DFT results

formula	symmetry	functional	remark	Sc2V2O7–Sc2Nb2O7 mixing energy (C2/m endmembers as reference) [meV per atom]
VNbSc2O7	Cm	LDA	doubtful: it includes the strain energy of another functional's geometry	1.358